First-principles data

melt-quenched amorphous GeSeS (atomic ratio Ge:Se:S = 23:46:31) by r2SCAN+rVV10 (remark: a learned potential made the glass) → isochoric specific heat capacity from harmonic phonons at 100 K 0.239 J g⁻¹ K⁻¹, isochoric specific heat capacity from harmonic phonons at 150 K 0.297 J g⁻¹ K⁻¹, isochoric specific heat capacity from harmonic phonons at 200 K 0.331 J g⁻¹ K⁻¹, isochoric specific heat capacity from harmonic phonons at 250 K 0.351 J g⁻¹ K⁻¹, isochoric specific heat capacity from harmonic phonons at room temperature 0.363 J g⁻¹ K⁻¹, isochoric specific heat capacity from harmonic phonons at 400 K 0.377 J g⁻¹ K⁻¹